Calculated properties

Compound, Space group, Functional, Result
tetragonal TlInTe2, I4/mcm, r²SCAN+rVV10, root-mean-square displacement of Tl along one axis at 0 K 0.051 angstrom; root-mean-square displacement of In along one axis at 0 K 0.044 angstrom; root-mean-square displacement of Te along one axis at 0 K 0.044 angstrom
TiTa(PO4)3, R3c, r2SCAN, root-mean-square displacement of Ti along one axis at 0 K 0.039 angstrom; root-mean-square displacement of Ta along one axis at 0 K 0.028 angstrom; root-mean-square displacement of P along one axis at 0 K 0.039 angstrom; root-mean-square displacement of O along one axis at 0 K 0.063 angstrom
Bi10Te3, R-3m, r²SCAN+rVV10, root-mean-square displacement of Bi along one axis at 0 K 0.039 angstrom; root-mean-square displacement of Te along one axis at 0 K 0.041 angstrom
SrZrSi3O9, P-6c2, r2SCAN, root-mean-square displacement of Sr along one axis at 0 K 0.046 angstrom; root-mean-square displacement of Zr along one axis at 0 K 0.034 angstrom; root-mean-square displacement of Si along one axis at 0 K 0.041 angstrom; root-mean-square displacement of O along one axis at 0 K 0.058 angstrom
Ag2Zn(CO3)2, R-3, r2SCAN, root-mean-square displacement of Ag along one axis at 0 K 0.048 angstrom; root-mean-square displacement of Zn along one axis at 0 K 0.045 angstrom; root-mean-square displacement of C along one axis at 0 K 0.054 angstrom; root-mean-square displacement of O along one axis at 0 K 0.065 angstrom
CaPtIn2, Cmcm, r2SCAN, root-mean-square displacement of Ca along one axis at 0 K 0.055 angstrom; root-mean-square displacement of Pt along one axis at 0 K 0.033 angstrom; root-mean-square displacement of In along one axis at 0 K 0.039 angstrom
TiW7, Im-3m, r2SCAN, root-mean-square displacement of Ti along one axis at 0 K 0.036 angstrom; root-mean-square displacement of W along one axis at 0 K 0.025 angstrom
K3Ca2UTe6, C2/m, r²SCAN+rVV10, root-mean-square displacement of K along one axis at 0 K 0.065 angstrom; root-mean-square displacement of Ca along one axis at 0 K 0.056 angstrom; root-mean-square displacement of U along one axis at 0 K 0.032 angstrom; root-mean-square displacement of Te along one axis at 0 K 0.042 angstrom